First-principles data

- substitutional Ag on the Ni site 0.7 Å below the Ni-terminated δ-Ni2Si(100) surface, indexed with b < a < c, Ag off-site after relaxation: rev-vdW-DF2 (remark: this method missed its lab check on pure metals; the clean slab may be magnetic) formation energy of substitutional Ag on the Ni site, referenced to solid Ag and ferromagnetic solid Ni 0.74 eV
- one Br atom filling a monovacancy 2.1 Å beneath the Ru(0001) surface: r2SCAN+rVV10 on rescaled rev-vdW-DF2 geometries (remark: the same calculation in rev-vdW-DF2 missed its lab check on pure metals) substitution energy ΔE_sub (Br source: HBr gas minus 0.5 H2, Ru sink: solid Ru) 4.76 eV, segregation energy relative to the equivalent site 4.2 Å below the surface (negative if this site is favored) 0.22 eV
- Pt in place of one Al atom 1.1 Å below the Al-terminated Al3Ti(110) surface: rev-vdW-DF2 (remark: this method missed its lab check on pure metals) reaction energy ΔE for host + Pt(s) → Pt-substituted host + Al(s) -0.75 eV, segregation energy relative to the equivalent site 4.0 Å below the surface (negative if this site is favored) -0.70 eV
- boron replacing one host atom in the outermost plane of the copper (110) surface: RPBE on rescaled rev-vdW-DF2 geometries (remark: the same calculation in rev-vdW-DF2 missed its lab check on pure metals) substitution energy E_sub with BH3 gas minus 3/2 H2 as the B reservoir and solid Cu as the Cu reservoir 0.28 eV
- one Sb atom filling a monovacancy 3.9 Å beneath the Pd(100) surface: r2SCAN+rVV10 on rescaled rev-vdW-DF2 geometries (remark: the same calculation in rev-vdW-DF2 missed its lab check on pure metals) substitution energy E_sub with SbH3 gas minus 3/2 H2 as the Sb reservoir and solid Pd as the Pd reservoir -3.52 eV
- Cu in place of one Al atom 4.3 Å below the Al/Rh-terminated RhAl(110) surface: rev-vdW-DF2 (remark: this method missed its lab check on pure metals) reaction energy ΔE for host + Cu(s) → Cu-substituted host + Al(s) 1.84 eV
- Sb in place of one Rh atom 1.8 Å below the Rh(100) surface: rev-vdW-DF2 (remark: this method missed its lab check on pure metals) substitution energy E_sub with SbH3 gas minus 3/2 H2 as the Sb reservoir and solid Rh as the Rh reservoir -1.84 eV, segregation energy relative to the equivalent site 3.7 Å below the surface (negative if this site is favored) -0.14 eV
- one Br atom filling a monovacancy 4.6 Å beneath the Pt(111) surface: RPBE on rescaled rev-vdW-DF2 geometries (remark: the same calculation in rev-vdW-DF2 missed its lab check on pure metals) substitution energy ΔE_sub (Br source: HBr gas minus 0.5 H2, Pt sink: solid Pt) 3.47 eV
- Ta in place of one W atom 2.2 Å below the W(110) surface: BEEF-vdW on rescaled rev-vdW-DF2 geometries (remark: the same calculation in rev-vdW-DF2 missed its lab check on pure metals) reaction energy ΔE for host + Ta(s) → Ta-substituted host + W(s) -0.46 eV, segregation energy relative to the equivalent site 4.4 Å below the surface (negative if this site is favored) 0.02 eV
- Pt substituted for one Mo atom 0.1 Å beneath the Mo/Si-terminated tetragonal MoSi2(110) surface: r2SCAN+rVV10 on rescaled rev-vdW-DF2 geometries (remark: the same calculation in rev-vdW-DF2 missed its lab check on pure metals) reaction energy ΔE for host + Pt(s) → Pt-substituted host + Mo(s) -1.34 eV, segregation energy relative to the equivalent site 4.6 Å below the surface (negative if this site is favored) -3.46 eV
- single W_Ir defect on a site 2.2 Å under the stepped (211) surface of Ir: rev-vdW-DF2 (remark: this method missed its lab check on pure metals) reaction energy ΔE for host + W(s) → W-substituted host + Ir(s) -1.42 eV, segregation energy relative to the equivalent site 4.6 Å below the surface (negative if this site is favored) -0.34 eV
- Al/Ir-terminated IrAl(110) with one outermost Al atom replaced by Zn: BEEF-vdW on rescaled rev-vdW-DF2 geometries (remark: the same calculation in rev-vdW-DF2 missed its lab check on pure metals) reaction energy ΔE for host + Zn(s) → Zn-substituted host + Al(s) 1.02 eV, segregation energy relative to the equivalent site 4.4 Å below the surface (negative if this site is favored) -0.31 eV
- W in place of one Ir atom 0.6 Å below the Si-terminated IrSi(011) surface, axes b < a < c: r2SCAN+rVV10 on rescaled rev-vdW-DF2 geometries (remark: the same calculation in rev-vdW-DF2 missed its lab check on pure metals) reaction energy ΔE for host + W(s) → W-substituted host + Ir(s) 2.28 eV, segregation energy relative to the equivalent site 3.5 Å below the surface (negative if this site is favored) 0.47 eV
- one N atom filling a monovacancy 3.0 Å beneath the Mo(100) surface, optimized geometry has N off its nominal site: rev-vdW-DF2 (remark: this method missed its lab check on pure metals) substitution energy E_sub with NH3 gas minus 3/2 H2 as the N reservoir and solid Mo as the Mo reservoir 2.01 eV, segregation energy relative to the equivalent site 4.6 Å below the surface (negative if this site is favored) -0.24 eV
- rhodium incorporated at one Si lattice site 3.1 Å beneath the Si-terminated (111) surface of TiSi2 (C54), shortest axis a, longest axis c: BEEF-vdW on rescaled rev-vdW-DF2 geometries (remark: the same calculation in rev-vdW-DF2 missed its lab check on pure metals; the clean surface is partly reconstructed) reaction energy ΔE for host + Rh(s) → Rh-substituted host + Si(s) 0.21 eV, segregation energy relative to the equivalent site 4.4 Å below the surface (negative if this site is favored) -0.31 eV
- Ru on Hf's site in amorphous Hf41Si11N48, mean over sites: r2SCAN meta-GGA (remark: not checked against measurements; a learned potential made the glass) substitutional defect formation energy (bulk Ru and bulk Hf reservoirs) 3.50 eV
- iodine incorporated at one Si lattice site 1.4 Å beneath the NiSi2(111) surface (Si-terminated): BEEF-vdW on rescaled rev-vdW-DF2 geometries (remark: the same calculation in rev-vdW-DF2 missed its lab check on pure metals; metastable, as the impurity lies over 1 eV lower away from the site) substitution energy ΔE_sub (I source: HI gas minus 0.5 H2, Si sink: solid Si) 4.05 eV, segregation energy relative to the equivalent site 4.6 Å below the surface (negative if this site is favored) 0.01 eV
- S occupying a single Si vacancy 2.6 Å below the MnP-type RhSi(011) surface with Si termination, axes chosen so that b < a < c: RPBE on rescaled rev-vdW-DF2 geometries (remark: the same calculation in rev-vdW-DF2 missed its lab check on pure metals) reaction energy for substituting S for Si, consuming H2S(g) and releasing H2(g) and Si(s) 2.09 eV
- one Mo atom filling a monovacancy 4.6 Å beneath the Nb(110) surface: BEEF-vdW on rescaled rev-vdW-DF2 geometries (remark: the same calculation in rev-vdW-DF2 missed its lab check on pure metals) reaction energy ΔE for host + Mo(s) → Mo-substituted host + Nb(s) -0.26 eV
- Ru on Ta's site in amorphous Ta36Si14N50, mean over sites: RPBE on r2SCAN geometries (remark: not checked against measurements; a learned potential made the glass; only 1 site gave a value) substitutional defect formation energy (bulk Ru and bulk Ta reservoirs) 0.87 eV
- Zn substituting for Ti in amorphous Ti42C17N41, mean value over the sites sampled: r2SCAN meta-GGA (remark: not checked against measurements; a learned potential made the glass) substitutional defect formation energy (bulk Zn and bulk Ti reservoirs) 3.68 eV
- P substituting for one Al atom in the first atomic layer of Al-terminated γ-TiAl(110), hkl relative to the axes of the 4-atom unit cell: RPBE on rescaled rev-vdW-DF2 geometries (remark: the same calculation in rev-vdW-DF2 missed its lab check on pure metals) substitution energy E_sub with PH3 gas minus 3/2 H2 as the P reservoir and solid Al as the Al reservoir -1.05 eV, segregation energy relative to the equivalent site 5.5 Å below the surface (negative if this site is favored) -0.89 eV
- single N-for-Si substitution 5.4 Å under the terminating Sc plane of ScSi(010), axes c < a < b, N relaxes off the site: BEEF-vdW on rescaled rev-vdW-DF2 geometries (remark: the same calculation in rev-vdW-DF2 missed its lab check on pure metals) substitution energy E_sub with NH3 gas minus 3/2 H2 as the N reservoir and solid Si as the Si reservoir 1.78 eV
- Ag in place of one Si atom 0.6 Å below the Co/Si-terminated CoSi(100) surface, Ag relaxes off the site: RPBE on rescaled rev-vdW-DF2 geometries (remark: the same calculation in rev-vdW-DF2 missed its lab check on pure metals; the clean slab may be magnetic) reaction energy ΔE for host + Ag(s) → Ag-substituted host + Si(s) 1.90 eV
- Ti_Si defect in the topmost plane of the Si-terminated (10-12) surface of NbSi2: BEEF-vdW on rescaled rev-vdW-DF2 geometries (remark: the same calculation in rev-vdW-DF2 missed its lab check on pure metals) reaction energy ΔE for host + Ti(s) → Ti-substituted host + Si(s) 1.16 eV, segregation energy relative to the equivalent site 4.1 Å below the surface (negative if this site is favored) 0.16 eV
- single Ti-for-Pt substitution 1.0 Å under the terminating Si plane of PtSi(011), axes chosen so that b < a < c: rev-vdW-DF2 (remark: this method missed its lab check on pure metals) reaction energy ΔE for host + Ti(s) → Ti-substituted host + Pt(s) 0.55 eV, segregation energy relative to the equivalent site 4.0 Å below the surface (negative if this site is favored) 0.31 eV
- titanium incorporated at one Al lattice site 5.8 Å beneath the RuAl(100) surface (Al-terminated): RPBE on rescaled rev-vdW-DF2 geometries (remark: the same calculation in rev-vdW-DF2 missed its lab check on pure metals) reaction energy ΔE for host + Ti(s) → Ti-substituted host + Al(s) -0.58 eV
- Cl substituting for one Si atom at a depth of 3.3 Å in Ni/Si-terminated NiSi(010), axes chosen so that b < a < c: BEEF-vdW on rescaled rev-vdW-DF2 geometries (remark: the same calculation in rev-vdW-DF2 missed its lab check on pure metals) substitution energy ΔE_sub (Cl source: HCl gas minus 0.5 H2, Si sink: solid Si) 3.21 eV, segregation energy relative to the equivalent site 5.0 Å below the surface (negative if this site is favored) 0.00 eV
- Ti substituting for W in amorphous WN, mean value over the sites sampled: r2SCAN meta-GGA (remark: not checked against measurements; a learned potential made the glass) substitutional defect formation energy (bulk Ti and bulk W reservoirs) -2.57 eV
- sulfur incorporated at one Si lattice site 1.5 Å beneath the CoSi2(111) surface (Si-terminated): BEEF-vdW on rescaled rev-vdW-DF2 geometries (remark: the same calculation in rev-vdW-DF2 missed its lab check on pure metals; the thin clean slab is slightly more stable with its upper planes slid) reaction energy for substituting S for Si, consuming H2S(g) and releasing H2(g) and Si(s) 0.99 eV, segregation energy relative to the equivalent site 6.1 Å below the surface (negative if this site is favored) -0.09 eV
- Si on Ru's site in amorphous Ru37Ta37N26, mean over sites: r2SCAN meta-GGA (remark: not checked against measurements; a learned potential made the glass; only 2 sites gave a value) substitutional defect formation energy (bulk Si and bulk Ru reservoirs) -0.36 eV
- germanium incorporated at one Si lattice site 5.3 Å beneath the ZrSi2(021) surface (Si-terminated), axes c < a < b: rev-vdW-DF2 (remark: this method missed its lab check on pure metals) reaction energy ΔE for host + Ge(s) → Ge-substituted host + Si(s) 0.08 eV